Within DFT-PBEsol, Hf2SnNbO8 (Amm2) is found to have a ρ of 8.659 g cm⁻³, a ⟨dNN⟩ of 2.045 angstrom, a length of lattice vector a of 3.567 angstrom, a cell length b of 7.194 angstrom, a c of 10.41 angstrom and a ⟨dNN⟩ (Sn site, 8-fold coordination) of 2.318 angstrom. Within DFT-PBE, hexagonal PdCo (P-6m2) is found to have a ρ of 10.26 g cm⁻³, a ⟨dNN⟩ of 2.636 angstrom, a length of lattice vector a of 2.696 angstrom, a c of 4.254 angstrom and a ⟨dNN⟩ (Pd site, 12-fold coordination) of 2.666 angstrom. Within DFT-PBEsol, tetragonal MoW2 (I4/mmm) is found to have a ρ of 16.49 g cm⁻³, a ⟨dNN⟩ of 2.724 angstrom, a length of lattice vector a of 3.145 angstrom, a c of 9.439 angstrom and a ⟨dNN⟩ (Mo site, 8-fold coordination) of 2.724 angstrom. orthorhombic BaPbTi2O6 (Amm2) was studied in DFT-r2SCAN, where its ρ equals 6.970 g cm⁻³, its ⟨dNN⟩ equals 2.033 angstrom, its length of lattice vector a equals 7.879 angstrom, its cell length b equals 5.663 angstrom, its c equals 5.727 angstrom and its ⟨dNN⟩ (Ti site, 6-fold coordination) equals 2.007 angstrom. rhombohedral BiSbTe3 (R3m) (R3m ordering, 33% unlike pairs) was studied in PBE+D3(BJ), where its ρ equals 7.287 g cm⁻³ and its ⟨dNN⟩ equals 3.063 angstrom. tetragonal Pb2NbSnS6 (P4/mmm) was studied in DFT-PBE, where its ρ equals 5.520 g cm⁻³, its ⟨dNN⟩ equals 2.614 angstrom, its length of lattice vector a equals 4.909 angstrom, its c equals 10.22 angstrom and its ⟨dNN⟩ (S site, 2-fold coordination) equals 2.488 angstrom. In experiments on unstrained Cu2O (cubic, Pn-3m), the density is 6 g/cm³. Within DFT-PBEsol, cubic Cu2O (red copper oxide) (Pn-3m) ((110) biaxial strain, ε = +2.4%) is found to have a ρ of 6.259 g cm⁻³, a ⟨dNN⟩ of 1.836 angstrom, a minimum first-shell distance around O of 1.835 angstrom, a first-shell O bond distance (max.) of 1.839 angstrom and a (110) out-of-plane strain of -4.470 %. Within DFT-PBEsol, trigonal EuSnSb2 (P3m1) is found to have a ρ of 5.255 g cm⁻³, a ⟨dNN⟩ of 2.865 angstrom, a length of lattice vector a of 4.707 angstrom, a c of 8.467 angstrom and a ⟨dNN⟩ (Sn site, 4-fold coordination) of 2.893 angstrom. KLaSn2O6 (Fm-3m) was studied in DFT-PBE, where its ρ equals 6.164 g cm⁻³, its ⟨dNN⟩ equals 2.219 angstrom and its ⟨dNN⟩ (Sn site, 6-fold coordination) equals 2.050 angstrom. hexagonal TiSiO4 (titanium orthosilicate) (P63) was studied in DFT-PBEsol, where its ρ equals 1.880 g cm⁻³, its ⟨dNN⟩ equals 1.655 angstrom and its length of lattice vector a equals 5.594 angstrom. Within DFT-PBE, K5LiF6 (P-3m1) is found to have a ρ of 2.450 g cm⁻³, a ⟨dNN⟩ of 2.596 angstrom, a length of lattice vector a of 3.680 angstrom, a c of 18.29 angstrom and a ⟨dNN⟩ (K site, 6-fold coordination) of 2.667 angstrom. monoclinic CoMg3O4 (Pm) was studied in DFT-PBEsol, where its ρ equals 3.471 g cm⁻³, its ⟨dNN⟩ equals 1.960 angstrom, its length of lattice vector a equals 5.020 angstrom, its cell length b equals 3.284 angstrom, its c equals 5.684 angstrom and its angle between the a and c axes of the conventional cell equals 90.10 deg.